r2SCAN predicts that the CdZnGe2As4 (100) surface (I-4) (terminated by 2 As, with CdZnGe2 beneath) has a tensile surface stress τ averaged over in-plane directions of 1.1 N/m.
r2SCAN+rVV10 with HSE06 band edges gives the Cl vacancy (V_{Cl}) in TaI2Cl2 (Immm) a spectral width of the emission at room temperature (h⁺ capture, initial q = 0) of 0.30 eV.
HSE06 gives the (011) surface of Co3(BO3)2 (Pnnm) (ending in O over CoO, from the bulk band edges) a conduction band minimum below the vacuum level of 2.34 eV.
HSE06 gives the HgC4N3H5Cl2 (011) surface (P2_1/m) (terminated by a half layer of Hg, with H beneath, from the bulk band edges) a conduction band minimum below the vacuum level of 3.20 eV.
HSE06 predicts that Co on Sb's site in BaSb2Se4 (P21/c) (site 4e at 0.4 0.03 0.59) has a transition level ε(0/−1) measured from the VBM of 0.01 eV and a transition level ε(0/−1) measured down from the CBM of 1.64 eV.
r2SCAN predicts that the CaAlSiH (10-10) surface (P3m1) (AlH-terminated, with Si beneath, from the bulk band edges) has a conduction band minimum below the vacuum level of 4.80 eV.
r2SCAN+rVV10 with HSE06 band edges predicts that Sb on Al's site in Al2SbAs (I-42d) (in the growth that favours it most) has a midgap formation energy of 1.82 eV.
r2SCAN gives the neutral Zr vacancy (V_{Zr}) in K2NiF4-type Ba2ZrO4 (Zr-rich) a formation energy without structural relaxation of 17.57 eV and a ΔM_tot of 2 Bohr magnetons.
r2SCAN gives the (110) surface of Pd (Fm-3m) (ending in half a plane of Pd over Pd) an outward displacement of the outermost Pd atoms relative to the slab centre of -0.16 Å.
r2SCAN gives the (100) facet of yttrium scandium aluminum carbide (YSc2AlC) (P4/mmm) (YScC-terminated, with ScAl beneath) a work function φ of 3.11 eV.
r2SCAN+U predicts that the (10-12) surface of CaMgMnF6 (P-31c) (ending in F over F and F) has a Mn magnetic moment (topmost sites, within atomic spheres) of 4.13 Bohr magnetons.
r2SCAN gives F on O's site next to Ge on Y's site in cubic Y2O3 (Ia-3) an energy of the lowest-lying structure found with net charge +2 and pair distance 4.0 Å, referenced to the closest pair of 0.50 eV, an energy of the lowest-lying structure found with net charge +2 and pair distance 4.22 Å, referenced to the closest pair of 0.61 eV, an energy of the lowest-lying structure found with net charge +2 and pair distance 4.47 Å, referenced to the closest pair of 0.56 eV, an energy of the lowest-lying structure found with net charge +2 and pair distance 4.49 Å, referenced to the closest pair of 0.54 eV, an energy of the lowest-lying structure found with net charge +2 and pair distance 4.5 Å, referenced to the closest pair of 0.51 eV and an energy of the lowest-lying structure found with net charge +2 and pair distance 4.51 Å, referenced to the closest pair of 0.55 eV.